formula; symmetry; theory; total magnetic moment per atom [μB/atom]
Ti5SnSb2; I4/mcm; r²SCAN; 0.07
MnV₄S₈; No. 216; r²SCAN; 0.85